First-principles data

[r²SCAN+rVV10] otherwise adsorbate-free GaAs(110) surface, reaction SH* → S* + H* (decomposition of an adsorbed fragment; the group's H moves to a surface As atom that is bonded to its site) at two bonded surface atoms (Ga-SH and As-H), surface cell area 1.35 nm²: H-As bond length of the newly formed bond in the product = 1.51 Å